- amorphous InGaZnO₄ with a low mass density of 4.75 g cm⁻³, O atom (bonded to 3 In; 3.45 Å from the defect) at interstitial H (charge -1; as H on metal; nearest metals Ga at 1.6 Å, In at 2.2 Å, Zn at 3.5 Å, Zn at 3.8 Å and In at 4.0 Å): r2SCAN (remark: such values missed their lab check; a learned potential made the glass; usually not the lowest form at this charge) ¹⁷O quadrupole coupling constant (C_Q) 3.74 MHz, EFG tensor asymmetry 0.58